Computed values

1. KLiSe (P4/nmm): r2SCAN meta-GGA shear modulus 16 GPa, Young's modulus 41 GPa
2. orthorhombic Mg3Cu3Ga8 (#71): r2SCAN meta-GGA bulk modulus 78 GPa
3. rhombohedral Zr3O2 (#167): DFT (PBEsol) net magnetic moment 0.0 μB/atom
4. ilmenite magnesium metastannate, start: r²SCAN: G0W0 from r2SCAN least direct gap by G0W0 from r2SCAN 5.68 eV, excess of the least direct gap over the band gap by G0W0 from r2SCAN 0.22 eV